Calculated properties

We ran PET-OMAD-S (machine-learned potential) on ordered Mg0.5Zn0.5O (P4mm) and found that its atomic volume is 9.6 Å^3/atom.